Computed values

According to hybrid DFT (HSE06), Co on Ti's site in rutile TiO2 (P42/mnm) (net spin 3 μB at charge +2 and 2 μB at charge +1) (remark: the same atoms are lower as another defect; one charge is never the lowest (negative U); depends on the cell's size; such values missed their lab check) has an energy of the effective phonon mode at charge +2, 1D configuration coordinate for the +2/+1 transition of 22 meV, an energy released on relaxing charge state +1 from the equilibrium geometry of charge state +2 to its own of 1.13 eV, a mean number of phonons emitted (Huang–Rhys factor) on relaxing in charge state +1 from the charge +2 geometry of 39 and an energy of the effective phonon mode at charge +1, 1D configuration coordinate for the +2/+1 transition of 24 meV.
According to rev-vdW-DF2, the reaction SiH2Cl2* → SiH2Cl* + Cl* on Si-terminated C54-TiSi2(111) precovered with 3.9 (Cp) per nm² (slab area 1.82 × 10⁻¹⁴ cm² per cell) (remark: this method missed its lab check on clean surfaces' barriers; the layer has a lower arrangement that the search missed; the barrier may be too high, as the path starts above the reactants' lowest state; only an estimate, as no saddle converged; further bonds break past the saddle) has an energy barrier for the surface reaction from the adsorbed initial state of 1.22 eV and an energy of the activated complex relative to the reactant in the gas phase of 0.87 eV.
At the HSE06-D3(BJ)//r2SCAN+rVV10 level, the etch reaction CuCl(s) + dmpe(g) → CuCl(dmpe)(g) (dmpe = 1,2-bis(dimethylphosphino)ethane) of bulk CuCl crystal (F-43m) (remark: only r2SCAN+rVV10 has a lab check's verdict) shows an overall reaction energy per atom removed of -0.11 eV.
According to HSE06 on r2SCAN geometries, an O atom (bonded to 3 Ga; 2.71 Å from the defect) at an O vacancy (charge 0; the missing O was bonded to 2 Ga and 1 Zn; nearest metals Ga at 1.4 Å, Ga at 1.7 Å, Zn at 2.3 Å, Ga at 3.1 Å and Ga at 3.1 Å) in amorphous Ga-Zn oxide (Ga:Zn = 2:1) (remark: such values missed their lab check; a learned potential made the glass) has a ¹⁷O NMR quadrupolar coupling parameter C_Q of 4.91 MHz.
According to PBEsol on r2SCAN geometries, an extra Rh atom in amorphous phosphosilicate with eight Si per P (in charge state +1, mean value across supercells) (remark: not checked against measurements; the glass is a bond-switching model; an electronic state is unsure) has a barrier for 10 Å migration out of its deepest site of 1.11 eV.
According to HSE06 on r2SCAN geometries, Ge-substituted BP (F-43m, P-site dopant fraction 6.25%, dopant concentration 2.7×10²¹ cm⁻³) (neutral dopants on a regular lattice, r2SCAN cell of the dopant-free crystal, SOC off) (remark: this method missed its lab check) has a calculated ΔEg (undoped host, same hole density, jellium background) of -0.044 eV, a m*h,opt of the undoped host at matched carrier density with jellium compensation of 0.434 m_0 and an unscreened free-carrier plasma energy of the dopant-free host under p-type jellium doping to the same carrier concentration of 2.92 eV.
According to r2SCAN+rVV10, the reaction Si-N + HBr → Si-Br + H-N of one molecule with one Si-N bond in silicon-rich hydrogenated amorphous silicon nitride (SiN:H) with 13% H (modelled as Si52N56H16) (at one 1.74 Å bond picked for a low transition state and for a low product, with the attacked Si bonded to 2 N and 2 Si, and the leaving N to 1 H and 2 Si at angles of 113° and 138° to the bond, at the transition state) (remark: the glass is a bond-switching model; the attacked bond doesn't fully break) has a magnitude of the imaginary frequency with all other glass atoms fixed of 426 cm-1, a distance of the departing nitrogen atom from the attacked silicon atom of 1.81 Å, an internuclear distance r between the attacked silicon and the bromine of the attacking molecule of 3.31 Å, a distance of the transferred hydrogen atom from the molecule's bromine atom of 1.59 Å and a d(N_leaving–H_transferred) of 1.55 Å.
At the r2SCAN+rVV10 level, the etch step (*O)SiF3 + HF(g) + NH3(g) → *OH + NH3(g) + SiF4(g) (HF breaking the last Si-O back bond, with NH3 as the proton's relay; once the site has reacted with 2 HF) on a-SiO2 (4.1 F/nm²) (four-coordinate Si site, Si-F = 1.56/1.57/1.57 Å and Si-O = 1.60 Å in the initial state, 1.60 Å bond dissociates, 1.45 nm² periodic cell) (remark: one patch of a glass that a learned potential made; one site of one small amorphous model; the surface is metastable, as it has a lower form) shows a length of the newly formed O–H bond in the product of 0.97 Å.